Simulation summary

According to PBE, ordered In$_{0.5}$Al$_{0.5}$P$_{0.5}$Sb$_{0.125}$As$_{0.375}$ in Cm, No. 8 (remark: doubtful: it includes the strain energy of another functional's geometry) has an energy of mixing from InAlPAs and InAlPSb in the Pm structure of -1.448 meV/atom.